Computed values

At the HSE06 on r2SCAN geometries level, an O atom (bonded to 2 In and 2 Ga; 2.74 Å from the defect) at interstitial H (charge -1; as H on metal; nearest metals In at 1.8 Å, Ga at 2.3 Å, Ga at 2.5 Å, In at 3.0 Å and In at 3.1 Å) in amorphous InGaO_x (In/Ga = 1/2) (remark: such values missed their lab check; a learned potential made the glass; usually not the lowest form at this charge) shows a quadrupole coupling C_Q of ¹⁷O of 2.17 MHz.